DFT results

When a Pt substitutional in diamond (carbon) (net spin 0 μB at charge +2 and 1 μB at charge +1) is calculated with DFT-HSE06 (remark: such values missed their lab check), the relaxation energy in charge state +2, from the equilibrium geometry of charge state +1 is 0.28 eV, the mean number of phonons emitted (Huang–Rhys factor) on relaxing in charge state +2 from the charge +1 geometry is 9.2, the ħΩ (charge +2, +2/+1 configuration coordinate) is 30 meV, the relaxation energy in charge state +1, from the equilibrium geometry of charge state +2 is 0.27 eV, the mean number of phonons emitted (Huang–Rhys factor) on relaxing in charge state +1 from the charge +2 geometry is 9.1 and the ħΩ (charge +1, +2/+1 configuration coordinate) is 29 meV.
When an Au substitutional neighboring a Ge substitutional in diamond cubic silicon (net spin 2 μB at charge +1 and 3 μB at charge 0) is calculated with DD-r2SCAN (remark: the spin is unsure; such values missed their lab check), the relaxation energy in charge state +1, from the equilibrium geometry of charge state 0 is 0.08 eV, the mean number of phonons emitted (Huang–Rhys factor) on relaxing in charge state +1 from the charge 0 geometry is 4.0, the ħΩ (charge +1, +1/0 configuration coordinate) is 20 meV, the relaxation energy in charge state 0, from the equilibrium geometry of charge state +1 is 0.09 eV, the mean number of phonons emitted (Huang–Rhys factor) on relaxing in charge state 0 from the charge +1 geometry is 4.3 and the ħΩ (charge 0, +1/0 configuration coordinate) is 20 meV.
When Sc on Si's site next to vanadium (V, which isn't a vacancy) on Si's site in 4H-SiC (P63mc) (on the quasi-cubic site of Si and the quasi-cubic site of Si, net spin 1 μB at charge -1 and 2 μB at charge -2) is calculated with DD-r2SCAN (remark: the pair isn't bound at some charges; such values missed their lab check), the relaxation energy in charge state -1, from the equilibrium geometry of charge state -2 is 0.42 eV, the mean number of phonons emitted (Huang–Rhys factor) on relaxing in charge state -1 from the charge -2 geometry is 5.2, the ħΩ (charge -1, -1/-2 configuration coordinate) is 74 meV, the relaxation energy in charge state -2, from the equilibrium geometry of charge state -1 is 0.41 eV, the mean number of phonons emitted (Huang–Rhys factor) on relaxing in charge state -2 from the charge -1 geometry is 5.3 and the ħΩ (charge -2, -1/-2 configuration coordinate) is 70 meV.
When Sc replacing Ga neighboring a F interstitial in alpha-gallium nitride (net spin 0 μB at charge +1 and 1 μB at charge 0) is calculated with DFT-HSE06 (remark: the same atoms are lower as another defect; one charge is never the lowest (negative U); from an extrapolated curve; such values missed their lab check), the relaxation energy in charge state +1, from the equilibrium geometry of charge state 0 is 1.60 eV and the relaxation energy in charge state 0, from the equilibrium geometry of charge state +1 is 3.96 eV.
We ran DFT-HSE06 on a vacancy of N next to interstitial H in beta-Si3N4 (P63/m) (on the N site with 3 Si neighbours at a mean 1.74 Å, net spin 1 μB at charge -1 and 0 μB at charge -2, in a metastable form at charge -1) (remark: one charge is never the lowest (negative U); such values missed their lab check) and found that its relaxation energy in charge state -1, from the equilibrium geometry of charge state -2 is 0.97 eV, its mean number of phonons emitted (Huang–Rhys factor) on relaxing in charge state -1 from the charge -2 geometry is 18, its ħΩ (charge -1, -1/-2 configuration coordinate) is 46 meV, its relaxation energy in charge state -2, from the equilibrium geometry of charge state -1 is 1.04 eV, its mean number of phonons emitted (Huang–Rhys factor) on relaxing in charge state -2 from the charge -1 geometry is 17 and its ħΩ (charge -2, -1/-2 configuration coordinate) is 53 meV.
We ran HISS on Ga replacing Ge in rutile germanium dioxide (No. 136) (net spin 1 μB at charge 0 and 0 μB at charge -1) (remark: from an extrapolated curve; such values missed their lab check) and found that its relaxation energy in charge state 0, from the equilibrium geometry of charge state -1 is 1.43 eV and its mean number of phonons emitted (Huang–Rhys factor) on relaxing in charge state 0 from the charge -1 geometry is 32.
We ran DFT-r2SCAN on P replacing O in zincite (zinc oxide) (net spin 0 μB at charge +1 and 1 μB at charge 0) (remark: one charge is never the lowest (negative U); the spin is unsure; a lower electronic state was found; from an extrapolated curve; such values missed their lab check) and found that its relaxation energy in charge state 0, from the equilibrium geometry of charge state +1 is 2.61 eV.
We ran DFT-HSE06 on interstitial P in zinc-blende GaP (F-43m) (net spin 1 μB at charge 0 and 0 μB at charge -1) (remark: such values missed their lab check) and found that its relaxation energy in charge state 0, from the equilibrium geometry of charge state -1 is 0.32 eV, its mean number of phonons emitted (Huang–Rhys factor) on relaxing in charge state 0 from the charge -1 geometry is 26, its ħΩ (charge 0, 0/-1 configuration coordinate) is 12 meV, its relaxation energy in charge state -1, from the equilibrium geometry of charge state 0 is 0.29 eV, its mean number of phonons emitted (Huang–Rhys factor) on relaxing in charge state -1 from the charge 0 geometry is 17 and its ħΩ (charge -1, 0/-1 configuration coordinate) is 16 meV.
We ran HISS on Te replacing As neighboring a vacant As site in zincblende gallium arsenide (net spin 1 μB at charge +1 and 0 μB at charge 0) (remark: one charge is never the lowest (negative U); such values missed their lab check) and found that its relaxation energy in charge state 0, from the equilibrium geometry of charge state +1 is 0.61 eV.
When Si replacing Al in theta-alumina (on the Al site with 4 O neighbours at a mean 1.77 Å, net spin 0 μB at charge +1 and 1 μB at charge 0) is calculated with DFT-r2SCAN (remark: one charge is never the lowest (negative U); such values missed their lab check), the relaxation energy in charge state +1, from the equilibrium geometry of charge state 0 is 2.62 eV, the mean number of phonons emitted (Huang–Rhys factor) on relaxing in charge state +1 from the charge 0 geometry is 42, the ħΩ (charge +1, +1/0 configuration coordinate) is 58 meV, the ħΩ (charge 0, +1/0 configuration coordinate) is 62 meV and the spectral width of the emission at T = 0 K (h⁺ capture, initial q = 0) is 0.96 eV.
We ran HISS on Ti replacing In neighboring a vacant O site in c-indium oxide (on the In site with 6 O neighbours at a mean 2.19 Å, net spin 1 μB at charge +2 and 0 μB at charge +1, in a metastable form at charge +1) (remark: a lower state was found; one charge is never the lowest (negative U); the pair isn't bound at some charges; such values missed their lab check) and found that its relaxation energy in charge state +2, from the equilibrium geometry of charge state +1 is 0.84 eV, its mean number of phonons emitted (Huang–Rhys factor) on relaxing in charge state +2 from the charge +1 geometry is 40, its ħΩ (charge +2, +2/+1 configuration coordinate) is 17 meV and its ħΩ (charge +1, +2/+1 configuration coordinate) is 17 meV.
We ran HISS on an oxygen divacancy in α-quartz silica (No. 154) (net spin 1 μB at charge +3 and 0 μB at charge +2, in a metastable form at charge +2) (remark: one charge is never the lowest (negative U); an unsure charge correction; such values missed their lab check) and found that its relaxation energy in charge state +3, from the equilibrium geometry of charge state +2 is 1.99 eV and its relaxation energy in charge state +2, from the equilibrium geometry of charge state +3 is 2.86 eV.
We ran DD-r2SCAN on Sr on Hf's site in HfZrO4 (Pc) (net spin 0 μB at charge 0 and 1 μB at charge -1) (remark: a lower electronic state was found; one charge is never the lowest (negative U); such values missed their lab check) and found that its relaxation energy in charge state 0, from the equilibrium geometry of charge state -1 is 2.30 eV, its mean number of phonons emitted (Huang–Rhys factor) on relaxing in charge state 0 from the charge -1 geometry is 61, its ħΩ (charge 0, 0/-1 configuration coordinate) is 35 meV and its ħΩ (charge -1, 0/-1 configuration coordinate) is 25 meV.
We ran DFT-HSE06 on S replacing O neighboring a vacant Ga site in monoclinic gallium oxide (on the Ga site with 4 O neighbours at a mean 1.84 Å and the O site with 3 Ga neighbours at a mean 1.87 Å, net spin 0 μB at charge +1 and 1 μB at charge 0) (remark: one charge is never the lowest (negative U); the same atoms are lower as another defect; it has rearranged away from the named sites; such values missed their lab check) and found that its relaxation energy in charge state +1, from the equilibrium geometry of charge state 0 is 2.68 eV, its mean number of phonons emitted (Huang–Rhys factor) on relaxing in charge state +1 from the charge 0 geometry is 38, its ħΩ (charge +1, +1/0 configuration coordinate) is 69 meV and its ħΩ (charge 0, +1/0 configuration coordinate) is 39 meV.
We ran DFT-r2SCAN on a vacant Ti site in anatase titanium dioxide (No. 141) (net spin 1 μB at charge -1 and 0 μB at charge -2, in a metastable form at charge -2) (remark: one charge is never the lowest (negative U); such values missed their lab check) and found that its relaxation energy in charge state -1, from the equilibrium geometry of charge state -2 is 1.24 eV, its mean number of phonons emitted (Huang–Rhys factor) on relaxing in charge state -1 from the charge -2 geometry is 24, its ħΩ (charge -1, -1/-2 configuration coordinate) is 46 meV, its relaxation energy in charge state -2, from the equilibrium geometry of charge state -1 is 1.27 eV, its mean number of phonons emitted (Huang–Rhys factor) on relaxing in charge state -2 from the charge -1 geometry is 22 and its ħΩ (charge -2, -1/-2 configuration coordinate) is 52 meV.
We ran DFT-r2SCAN on a vacant Ga site in zincblende gallium antimonide (net spin 1 μB at charge -2 and 0 μB at charge -3) (remark: depends on the cell's size; such values missed their lab check) and found that its relaxation energy in charge state -2, from the equilibrium geometry of charge state -3 is 0.03 eV, its mean number of phonons emitted (Huang–Rhys factor) on relaxing in charge state -2 from the charge -3 geometry is 3.4, its ħΩ (charge -2, -2/-3 configuration coordinate) is 9 meV, its relaxation energy in charge state -3, from the equilibrium geometry of charge state -2 is 0.05 eV, its mean number of phonons emitted (Huang–Rhys factor) on relaxing in charge state -3 from the charge -2 geometry is 4.1 and its ħΩ (charge -3, -2/-3 configuration coordinate) is 10 meV.
When a W interstitial in monoclinic hafnium oxide (net spin 1 μB at charge +3 and 0 μB at charge +2) is calculated with HISS (remark: such values missed their lab check), the relaxation energy in charge state +3, from the equilibrium geometry of charge state +2 is 0.93 eV, the mean number of phonons emitted (Huang–Rhys factor) on relaxing in charge state +3 from the charge +2 geometry is 26, the ħΩ (charge +3, +3/+2 configuration coordinate) is 29 meV, the relaxation energy in charge state +2, from the equilibrium geometry of charge state +3 is 0.90 eV, the mean number of phonons emitted (Huang–Rhys factor) on relaxing in charge state +2 from the charge +3 geometry is 26 and the ħΩ (charge +2, +3/+2 configuration coordinate) is 28 meV.
When Li replacing Zn neighboring N replacing O in monoclinic InGaZnO$_{4}$ (IGZO) (No. 10) (with its cations ordered, on the O site with 2 Ga + 2 Zn neighbours at a mean 1.99 Å, net spin 1 μB at charge +3 and 2 μB at charge +2, in a metastable form at charge +2) is calculated with DFT-HSE06 (remark: one charge is never the lowest (negative U); from an extrapolated curve; such values missed their lab check), the relaxation energy in charge state +2, from the equilibrium geometry of charge state +3 is 1.14 eV and the mean number of phonons emitted (Huang–Rhys factor) on relaxing in charge state +2 from the charge +3 geometry is 39.
When Si replacing Al neighboring a vacant N site in w-aluminum nitride (net spin 0 μB at charge +2 and 1 μB at charge +1) is calculated with DFT-r2SCAN (remark: the pair isn't bound at some charges; such values missed their lab check), the relaxation energy in charge state +2, from the equilibrium geometry of charge state +1 is 0.86 eV, the mean number of phonons emitted (Huang–Rhys factor) on relaxing in charge state +2 from the charge +1 geometry is 20, the ħΩ (charge +2, +2/+1 configuration coordinate) is 37 meV, the relaxation energy in charge state +1, from the equilibrium geometry of charge state +2 is 0.91 eV, the mean number of phonons emitted (Huang–Rhys factor) on relaxing in charge state +1 from the charge +2 geometry is 19 and the ħΩ (charge +1, +2/+1 configuration coordinate) is 41 meV.
We ran DFT-r2SCAN on the B self-interstitial in cubic BN (boron nitride) (No. 216) (net spin 0 μB at charge +1 and 1 μB at charge 0, in a metastable form at charge +1) (remark: such values missed their lab check) and found that its relaxation energy in charge state +1, from the equilibrium geometry of charge state 0 is 0.76 eV and its relaxation energy in charge state 0, from the equilibrium geometry of charge state +1 is 2.43 eV.
We ran DFT-r2SCAN on vanadium replacing Sn in rutile tin dioxide (No. 136) (net spin 0 μB at charge +1 and 1 μB at charge 0) (remark: such values missed their lab check) and found that its relaxation energy in charge state +1, from the equilibrium geometry of charge state 0 is 0.72 eV, its mean number of phonons emitted (Huang–Rhys factor) on relaxing in charge state +1 from the charge 0 geometry is 14, its ħΩ (charge +1, +1/0 configuration coordinate) is 43 meV, its relaxation energy in charge state 0, from the equilibrium geometry of charge state +1 is 0.75 eV, its mean number of phonons emitted (Huang–Rhys factor) on relaxing in charge state 0 from the charge +1 geometry is 14 and its ħΩ (charge 0, +1/0 configuration coordinate) is 43 meV.
We ran DFT-HSE06 on Bi replacing Hf in hafnon (hafnium silicate) (net spin 1 μB at charge 0 and 0 μB at charge -1) (remark: such values missed their lab check) and found that its relaxation energy in charge state 0, from the equilibrium geometry of charge state -1 is 0.89 eV, its mean number of phonons emitted (Huang–Rhys factor) on relaxing in charge state 0 from the charge -1 geometry is 15, its ħΩ (charge 0, 0/-1 configuration coordinate) is 50 meV, its relaxation energy in charge state -1, from the equilibrium geometry of charge state 0 is 0.98 eV, its mean number of phonons emitted (Huang–Rhys factor) on relaxing in charge state -1 from the charge 0 geometry is 17 and its ħΩ (charge -1, 0/-1 configuration coordinate) is 51 meV.
We ran DFT-r2SCAN on In on P's site in zinc-blende InP (F-43m) (net spin 1 μB at charge -1 and 0 μB at charge -2) (remark: one charge would lose its carrier to a band; such values missed their lab check) and found that its relaxation energy in charge state -1, from the equilibrium geometry of charge state -2 is 0.20 eV, its mean number of phonons emitted (Huang–Rhys factor) on relaxing in charge state -1 from the charge -2 geometry is 16, its ħΩ (charge -1, -1/-2 configuration coordinate) is 12 meV, its relaxation energy in charge state -2, from the equilibrium geometry of charge state -1 is 0.21 eV, its mean number of phonons emitted (Huang–Rhys factor) on relaxing in charge state -2 from the charge -1 geometry is 16 and its ħΩ (charge -2, -1/-2 configuration coordinate) is 12 meV.